First-principles data

hexagonal ThRu3Si2 (P6/mmm, no. 191), +3% (11-20) biaxial strain by r²SCAN → ε⊥ (normal to the (11-20) plane) -2.473 %
hexagonal Lu3Ni8Al (P6_3/mmc, no. 194) by PBE → a 4.984 Å, c lattice constant 15.84 Å
rhombohedral PbTiO3 (R3m, no. 160) by HSE06 → computed lowest direct bandgap 3.765 eV
hexagonal NaPbSi (P6_3/mmc, no. 194) by PET-MAD-S 1.6 (machine-learned potential) → single-crystal elastic constant C44 19.81 GPa, Hill-averaged Poisson ratio 0.373
GeSi3O8 (C2) by HSE06 → computed lowest direct bandgap 6.939 eV
CuGaCr2Se6 (R3) by PBE → net spin moment 0.44 μ_B/atom
orthorhombic SnSiO4 (Cmmm, no. 65), under uniaxial strain of +1% in the [001] direction by rigid-ion Morse (force field) → strain energy 0.945 meV per atom, uniaxial stress (+ tensile, − compressive) 2.973 GPa
cubic TaNbW2 (F-43m, no. 216) by PBE (remark: without LO-TO splitting) → maximum zone-center phonon frequency (no LO-TO splitting) 231 cm^-1